r2SCAN+U run on Co3Mn3Ti2O16 (space group Cm) finished: spacing between the uppermost valence band and the next one of like spin = 0.07 eV
r2SCAN+U run on orthorhombic BiFeO4 (space group Cmmm) finished: spacing between the uppermost valence band and the next one of like spin = 0.06 eV
r²SCAN run on monoclinic Li3NpSb2Se6 (space group C2/m) finished: spacing between the uppermost valence band and the next one of like spin = 0.04 eV
r2SCAN+U run on orthorhombic CsCoCl3·2H2O (space group Pcca) finished: spacing between the uppermost valence band and the next one of like spin = 0.00 eV
r2SCAN+rVV10 run on orthorhombic Ba5As2PO (space group Cmc21) finished: spacing between the uppermost valence band and the next one of like spin = 0.01 eV
r2SCAN+U+rVV10 run on monoclinic CuFe2Cl6 (space group Cc) finished: spacing between the uppermost valence band and the next one of like spin = 0.03 eV
r2SCAN+U run on delafossite cuprous ferrite (space group R-3m) finished: spacing between the uppermost valence band and the next one of like spin = 0.00 eV
r²SCAN run on Rb2EuGaSi4O12 (space group C2/c) finished: spacing between the uppermost valence band and the next one of like spin = 0.00 eV, ΔE to VB top of opposite spin = 0.70 eV
r²SCAN run on monoclinic LiY2OsO6 (space group P21/c) finished: spacing between the uppermost valence band and the next one of like spin = 0.12 eV
r²SCAN run on orthorhombic K4TlPu3O12 (space group Fmmm) finished: spacing between the uppermost valence band and the next one of like spin = 0.09 eV
r²SCAN run on cubic SrCu3Hf4O12 (space group Im-3) finished: spacing between the uppermost valence band and the next one of like spin = 0.00 eV
r2SCAN+U+rVV10 run on C14H28CoN2O12 (space group P-1) finished: spacing between the uppermost valence band and the next one of like spin = 0.09 eV, ΔE to VB top of opposite spin = 0.12 eV
r2SCAN+U run on monoclinic K2Ni2Mo3O12 (space group P21/c) finished: spacing between the uppermost valence band and the next one of like spin = 0.00 eV, ΔE to VB top of opposite spin = 0.13 eV
r²SCAN run on monoclinic Li4GdTcO6 (space group C2) finished: spacing between the uppermost valence band and the next one of like spin = 0.01 eV
r2SCAN+U run on monoclinic Ca2FeTaO6 (space group P21/m) finished: spacing between the uppermost valence band and the next one of like spin = 0.00 eV
r²SCAN run on cubic AgAlCr4S8 (space group F-43m) finished: spacing between the uppermost valence band and the next one of like spin = 0.00 eV
r2SCAN+U run on (VO)2P2O7 (space group Pbcn) finished: spacing between the uppermost valence band and the next one of like spin = 0.00 eV
r²SCAN run on triclinic Ca2AgIrO6 (space group P1) finished: spacing between the uppermost valence band and the next one of like spin = 0.10 eV
r2SCAN+U+rVV10 run on monoclinic V2AtCl5 (space group Pm) finished: spacing between the uppermost valence band and the next one of like spin = 0.00 eV
r2SCAN+U+rVV10 run on triclinic K2TlVCl6 (space group P-1) finished: spacing between the uppermost valence band and the next one of like spin = 0.04 eV
r2SCAN+U run on hexagonal BaMnSi3O9 (space group P-6c2) finished: spacing between the uppermost valence band and the next one of like spin = 0.00 eV
r²SCAN run on orthorhombic Cu3VO6 (space group Cmc21) finished: spacing between the uppermost valence band and the next one of like spin = 0.16 eV
r2SCAN+U run on tetragonal Mg30NbVO32 (space group P4/mmm) finished: spacing between the uppermost valence band and the next one of like spin = 0.00 eV, ΔE to VB top of opposite spin = 1.01 eV
r²SCAN run on orthorhombic LiY2MnS5 (space group Cmc21) finished: spacing between the uppermost valence band and the next one of like spin = 0.08 eV